1. zinc-blende GaAs (F-43m), Si on As's site next to a vacancy of As, in its lowest form at each charge: HSE06 hybrid DFT Ω_rel for q = +2 with EF at the valence-band maximum 21.8 Å3, relaxation volume in charge state +2 with the Fermi level at the conduction band minimum 59.3 Å3, lower bound over defect orientations of the formation energy change per unit tensile biaxial strain in the (001) plane, charge +2, Fermi level at VBM -120 meV/%, maximum dE_f/dε over defect orientations for biaxial tensile strain in the (001) plane, q = +2, EF at the VBM -100 meV/%, dE_f/dε for uniaxial stress ∥ [110] (ε > 0 in tension, q = +2, EF = E_VBM, min. over orientations) -60 meV/%, strain coefficient of the formation energy (tension positive) for uniaxial loading along [110] with free lateral relaxation, most positive over orientations, charge +2, Fermi level at EV -42 meV/%